Calculated properties

According to r²SCAN+rVV10, monoclinic CuCdZnTe₃ in C2/m has a bulk modulus of 44 GPa.
At the the study of adsorption in the RPA (on RPBE's orbitals and r²SCAN+rVV10's structures) level, the (111) surface of LiIrAl2 in Fm-3m (sites: 2) shows an adsorption energy of CO in the RPA of -0.85 eV.